Calculated properties

[r2SCAN+rVV10] silicon (100)-(2×1) with a single chlorine on each dimer atom, after 3.4 Cl per nm² are replaced by fluorine, 1.18 nm² cell (remark: from a provisional projection): mean F-Si ICOHP for added fluorine bonded to 1 Si = -8.16 eV, mean ICOBI per F–Si bond, added F with 1 Si neighbours = 0.67
[r2SCAN+rVV10] initially bare Si0.5Ge0.5(100), with buckled dimers (p(2×2)), after adsorbing 1.6 HF per nm², 1.23 nm² cell (remark: from a provisional projection; one random arrangement of the alloy): mean F-Si ICOHP for added fluorine bonded to 1 Si = -7.93 eV, mean ICOBI per F–Si bond, added F with 1 Si neighbours = 0.65
[r2SCAN+rVV10] hydroxylated α-cristobalite SiO2(101) with 4.9 single silanols per nm², after adsorption of 4.9 HF per nm², 1.63 nm² cell (remark: from a provisional projection): mean F-Si ICOHP for added fluorine bonded to 1 Si = -9.08 eV, mean ICOBI per F–Si bond, added F with 1 Si neighbours = 0.67
[r2SCAN+rVV10] β-Si3N4(0001) with 6.0 NH2 and 6.0 NH per nm², after adsorbing 1.3 HF per nm², 1.50 nm² cell (remark: from a provisional projection): mean F-Si ICOHP for added fluorine bonded to 1 Si = -8.49 eV, mean ICOBI per F–Si bond, added F with 1 Si neighbours = 0.61